First-principles data

r2SCAN predicts that a neutral Te vacancy (7-fold site) in Sc7Ge2Te2 in Imm2 (33-atom cell) has a density of electronic states g(E) within roughly 0.4 eV on either side of the Fermi level of 0.920 states/eV per atom.

HISS gives the W_{Hf} defect (site 3 of 4) in Nb3TaHf4N8 in Pm (on 1 of 8 sublattice sites) a density of electronic states g(E) within roughly 0.4 eV on either side of the Fermi level of 0.171 states/eV per atom.

PBEsol predicts that Ni4Ti3Ge2Si2 in Immm has a density of electronic states g(E) within roughly 0.4 eV on either side of the Fermi level of 0.560 states/eV per atom.

SG4 predicts that the neutral H_{i} defect in Al3Ag5 in Cm (supercell size: 32 atoms) has a density of electronic states g(E) within roughly 0.4 eV on either side of the Fermi level of 0.239 states/eV per atom.

LDA gives the neutral Cu_{Zr} defect in Al3Cu2NiZr3 in P31m (supercell size: 27 atoms) a density of electronic states g(E) within roughly 0.4 eV on either side of the Fermi level of 0.611 states/eV per atom.

LDA gives the neutral V_{Ga} defect (next to 1 N) in Ga3N2P in P3m1 (supercell size: 24 atoms) a density of electronic states g(E) within roughly 0.4 eV on either side of the Fermi level of 0.183 states/eV per atom.

r2SCAN predicts that the neutral V_{Al} defect (site 5 of 7) in Al3Co in P-1 (supercell size: 32 atoms) has a density of electronic states g(E) within roughly 0.4 eV on either side of the Fermi level of 0.355 states/eV per atom.

r2SCAN+D3(BJ) gives the neutral B_{i} defect in SnIn3 in P4/mmm (supercell size: 32 atoms) a density of electronic states g(E) within roughly 0.4 eV on either side of the Fermi level of 0.444 states/eV per atom.

r2SCAN predicts that Nb2Ge in I4/mcm has a density of electronic states g(E) within roughly 0.4 eV on either side of the Fermi level of 0.671 states/eV per atom.

PBEsol predicts that the neutral P_{B} defect (site 5 of 6) in B6N3P2As in P3m1 (supercell size: 48 atoms) has a density of electronic states g(E) within roughly 0.4 eV on either side of the Fermi level of 0.106 states/eV per atom.

PBEsol gives the N_{O} defect (next to 6 Cd) in HgCd4O5 in C2/m (on 1 of 15 sublattice sites) a density of electronic states g(E) within roughly 0.4 eV on either side of the Fermi level of 0.319 states/eV per atom.

r2SCAN+SOC gives the Sb_{Ge} defect in YLaGeSe in R3m (on 1 of 7 sublattice sites) a density of electronic states g(E) within roughly 0.4 eV on either side of the Fermi level of 0.175 states/eV per atom.

MS-B86bl predicts that Cu2Ir5 in Immm has a density of electronic states g(E) within roughly 0.4 eV on either side of the Fermi level of 0.941 states/eV per atom.

r2SCAN-L gives a neutral Al-on-Ir antisite in MgIrRhAl in F-43m (32-atom cell) a density of electronic states g(E) within roughly 0.4 eV on either side of the Fermi level of 0.229 states/eV per atom.

r2SCAN gives a neutral C vacancy (next to 6 Hf) in Hf3ZrC2N2 in R3m (32-atom cell) a density of electronic states g(E) within roughly 0.4 eV on either side of the Fermi level of 0.239 states/eV per atom.

PBEsol predicts that the neutral Ni_{Fe} defect (next to 4 Ni and 8 Pd) in Ni5Pd4Fe2Mn in P4mm (supercell size: 48 atoms) has a density of electronic states g(E) within roughly 0.4 eV on either side of the Fermi level of 0.926 states/eV per atom, a spin polarisation of the electronic states near the Fermi level of -36.63 %, a total spin magnetic moment of the cell of 53.61 μ_B and a highest spin moment of any atom of 3.499 μ_B.

PBEsol gives the neutral Ge_{Si} defect in Ni4Sc3Ge2Si2 in Immm (supercell size: 33 atoms) a density of electronic states g(E) within roughly 0.4 eV on either side of the Fermi level of 0.523 states/eV per atom.

vdW-DF2 gives the P_{C} defect (site 2 of 4) in Nb4Ta3C7 in R-3m (P doping level: 14.3%) a density of electronic states g(E) within roughly 0.4 eV on either side of the Fermi level of 0.377 states/eV per atom.

r2SCAN+rVV10 gives Sn2Mn2Cu in P2/c a density of electronic states g(E) within roughly 0.4 eV on either side of the Fermi level of 0.528 states/eV per atom, a spin polarisation of the electronic states near the Fermi level of -30.37 % and a highest spin moment of any atom of 3.596 μ_B.

LDA predicts that Sn2Ge7C3 in Cm has a density of electronic states g(E) within roughly 0.4 eV on either side of the Fermi level of 0.069 states/eV per atom.

PBEsol gives the neutral V_{Ge} defect in Nb5Ge in Cmmm (supercell size: 24 atoms) a density of electronic states g(E) within roughly 0.4 eV on either side of the Fermi level of 0.887 states/eV per atom.

r2SCAN gives Cu3SbS4 in Pmn21 a density of electronic states g(E) within roughly 0.4 eV on either side of the Fermi level of 0.266 states/eV per atom.

LDA gives Mn substituting for Nb (12-fold site) in Nb3B2 in P4/mbm (8.33% Mn) a density of electronic states g(E) within roughly 0.4 eV on either side of the Fermi level of 0.375 states/eV per atom.

HSE03 predicts that the Pb_{As} defect in NiTi2As in P-1 (on 1 of 8 sublattice sites) has a density of electronic states g(E) within roughly 0.4 eV on either side of the Fermi level of 0.634 states/eV per atom.

r2SCAN+D3(BJ) gives PtNb3S8 in P-3m1 a density of electronic states g(E) within roughly 0.4 eV on either side of the Fermi level of 0.578 states/eV per atom, a Voigt–Reuss–Hill shear modulus of 22.23 GPa, a Hill Young's modulus EH of 56.32 GPa, a stiffness matrix element C11 of 109.1 GPa, a stiffness matrix element C12 of 32.83 GPa and a stiffness matrix element C13 of 20.05 GPa.

rMS-RPBEl predicts that the Sb_{V} defect in 1T-vanadium(IV) selenide in P-3m1 (on 1 of 9 sublattice sites) has a density of electronic states g(E) within roughly 0.4 eV on either side of the Fermi level of 0.417 states/eV per atom, a spin polarisation of the electronic states near the Fermi level of 49.54 %, a total spin magnetic moment of the cell of 9.194 μ_B and a highest spin moment of any atom of 1.739 μ_B.

r2SCAN+SOC predicts that the neutral Ti_{W} defect (next to 4 Ti and 4 W) in W5Ti3 in C2/m (supercell size: 24 atoms) has a density of electronic states g(E) within roughly 0.4 eV on either side of the Fermi level of 1.014 states/eV per atom.

HSE12 gives the neutral V_{S} defect (site 8 of 9) in ZrHf4S9Te in P3m1 (supercell size: 45 atoms) a density of electronic states g(E) within roughly 0.4 eV on either side of the Fermi level of 0.222 states/eV per atom.

r2SCAN+rVV10 predicts that Ti3Al4C6 in R-3m has a density of electronic states g(E) within roughly 0.4 eV on either side of the Fermi level of 0.153 states/eV per atom.

PBEsol predicts that the O_{B} defect in Cu5Pd5B2 in F-43m (on 1 of 4 sublattice sites) has a density of electronic states g(E) within roughly 0.4 eV on either side of the Fermi level of 0.349 states/eV per atom.

r2SCAN predicts that Pt substituting for Ni (site 2 of 3) in WNi7 in P-6m2 (1 in 21) has a density of electronic states g(E) within roughly 0.4 eV on either side of the Fermi level of 1.217 states/eV per atom.

optB88-vdW predicts that the Sb_{Ta} defect (next to 3 S and 3 Se) in Mo2Ta2S5Se3 in P3m1 (on 1 of 6 sublattice sites) has a density of electronic states g(E) within roughly 0.4 eV on either side of the Fermi level of 0.331 states/eV per atom.